CH3CH2OH(ads) → CH3CHOH(ads) + H(ads) on MeCp-covered Ir(111) (1.9 MeCp/nm²) (supercell area of 1.61 nm²) was studied in harmonic transition-state theory on RPBE//rev-vdW-DF2 (remark: any barrier to entering the layer is left out), where its log10(reaction probability per collision from the gas) at 300 °C, site blocking by the layer ignored equals -12.3. Cr_La in A-La2O3 (charge 0, spin 3/2, about Cs symmetry, nucleus: La with 7 O at 2.34 to 2.74 Å, 3.38 Å from the atom with the most spin, mean of 3 alike) was studied in DD-PBE0 on HSE06 geometries (remark: hardly checked against measurements for such a metal; the isotropic part lacks core polarization), where its ¹³⁹La Fermi contact hyperfine coupling equals 10.3 MHz and its anisotropic HF constant b of ¹³⁹La (defined by A∥ = a + 2b) equals 0.63 MHz. An O atom (bonded to 2 In and 1 Zn; 3.12 Å from the defect) at an O vacancy holding two H (charge +2; as one H on metal and a hydroxyl; the missing O was bonded to 4 In; nearest metals In at 2.1 Å, In at 2.3 Å, In at 2.3 Å, In at 2.6 Å and Ga at 3.5 Å) in amorphous 3:1:2 indium-gallium-zinc oxide was studied in LAK on r2SCAN geometries (remark: such values missed their lab check; a learned potential made the glass), where its C_Q(¹⁷O) equals 4.40 MHz. The ligand transfer F* + Ga(CH3)3 → CH3* + GaF(CH3)2, which hands CH3 to a top Ga atom (originally bonded to 5 F) on GaF3(01-12) at its fivefold site (2.01 nm² cell) was studied in rev-vdW-DF2//r2SCAN+rVV10 (remark: not checked against measurements), where its E_rxn, isolated reactants to isolated products equals 0.04 eV, its reaction energy from the separated reactants to the adsorbed products, before desorption equals -1.85 eV and its E_des of the gaseous product equals 1.89 eV. The reaction La-O + HCl → La-Cl + H-O of one molecule with one La-O bond in LaAlO3 (amorphous) (mean from a sample of 3 typical bonds) was studied in PBE0-D3(BJ) on r2SCAN+rVV10 geometries (remark: the same calculation in r2SCAN+rVV10 missed its lab check on reaction energies; a learned potential made the glass; the search is unsure in glasses with a metal; at some sites the attacked bond doesn't fully break; at some sites it includes a lasting rearrangement of the glass), where its ΔrE relative to the infinitely separated molecule and glass, negative if exoergic equals -0.16 eV. Within PBEsol on HSE06 geometries, Ti_Ga in zincblende GaP (charge 0, spin 1/2, about D2 symmetry, nucleus: P with 4 Ga at 2.36 Å, 5.95 Å from the atom with the most spin, mean of 4 alike) (remark: another electronic state than HSE06's; the isotropic part lacks core polarization; in a test radical the isotropic part was over 25% off the all-electron value) is found to have a ³¹P Fermi contact hyperfine constant of -2.00 MHz and a b(³¹P) (A∥ = a + 2b) of -0.58 MHz. the gas-phase ion-pair formation e⁻ + AsH(OiPr)2 → AsH(OiPr)⁻ + OiPr⁺ (rearranged) + e⁻ was studied in ωB97M-V//ωB97X-D3(BJ) (remark: not checked against measurements), where its thermochemical threshold at 0 K equals 7.66 eV. An O atom (bonded to 2 Ga and 1 Zn; 2.69 Å from the defect) at an O vacancy holding two H (charge 0; as two H on metals; the missing O was bonded to 2 Ga and 2 Zn; nearest metals Ga at 2.2 Å, Ga at 2.4 Å, Zn at 2.5 Å, Zn at 2.6 Å and Ga at 3.6 Å) in amorphous GaZnO_x (Ga/Zn = 2/1) was studied in r²SCAN (remark: such values missed their lab check; a learned potential made the glass), where its C_Q(¹⁷O) equals 5.52 MHz and its ηQ equals 0.25. Within HSE06 on r2SCAN geometries, an In atom (with a share of the trapped electrons; neighbours O at 2.11, 2.22 and 2.27 Å; nearest metal Zn at 2.72 Å; 1.88 Å from the defect) at an O vacancy holding one H (charge -1; as H on metal; the missing O was bonded to 3 In and 1 Zn; nearest metals Zn at 1.8 Å, In at 1.9 Å, Zn at 2.0 Å, In at 2.8 Å and In at 3.7 Å) in amorphous InZnO_x (In/Zn = 1/3) (remark: such values missed their lab check, which had only other elements; a learned potential made the glass; it may ionize in a larger cell; metals trap two of the electrons, and in HSE06 such forms are almost never as stable as charge +1; includes a lasting rearrangement of the glass) is found to have a ¹¹⁵In NQCC (C_Q) of -455 MHz and a ηQ of 0.33. A free-standing (10-10) slab, 1.78 nm thick, of Ti (space group P6_3/mmc) (thickness 14 atomic layers, titanium outermost on each face, cut 0.85 Å above the subsurface layer, 300 K, current flow in the [1-210] direction, resolved by atomic-sphere projection) was studied in r²SCAN (remark: magnetic here, unlike the bulk, perhaps spuriously; functionals differ widely on its moments; the density wasn't fully converged; its bands differ slightly from the self-consistent ones), where its ballistic conductance projected onto layer 7 from the top, normalized to the total equals 6.6 %, its ballistic conductance projected onto layer 8 from the top, normalized to the total equals 6.6 %, its ballistic conductance projected onto layer 9 from the top, normalized to the total equals 6.2 %, its ballistic conductance projected onto layer 10 from the top, normalized to the total equals 6.3 %, its ballistic conductance projected onto layer 11 from the top, normalized to the total equals 5.8 % and its ballistic conductance projected onto layer 12 from the top, normalized to the total equals 5.8 %. Within binary-encounter-Bethe (BEB) theory on Hartree-Fock orbitals with an ωB97M-V threshold, gaseous MnO(OH)2 (name: dihydroxooxomanganese) (remark: not checked against measurements; its ionization threshold is unsure) is found to have an electron-impact total ionization cross section (TICS) at 15 eV of 0.514 Å² and an electron-impact total ionization cross section (TICS) at 20 eV of 1.74 Å². the gas-phase reaction HfCpCl3 → HfCpCl2 + Cl was studied in a collision-limit estimate on PBE0-D3(BJ) (remark: not checked against measurements), where its log10 of an upper bound on the high-pressure rate constant in s⁻¹ at 200 °C equals -36.5, its log10 of an upper bound on the high-pressure rate constant in s⁻¹ at 300 °C equals -27.3 and its log10 of an upper bound on the high-pressure rate constant in s⁻¹ at 400 °C equals -20.8.